Computed values

D019 Ti3Ga (No. 194), -1.5% biaxial strain parallel to (0001) | DFT-PBEsol | a: 5.536 Å | c: 4.634 Å | density ρ: 5.761 g cm⁻³ | average distance from each atom to its closest neighbor: 2.724 Å | minimum first-shell coordination distance d_min of Ga: 2.768 Å | longest Ga–X distance (X = first-shell neighbor): 2.796 Å; vs experiment: unstrained Ti3Ga (D0_19 (Ni3Sn type), P63/mmc): a = 5.741 Å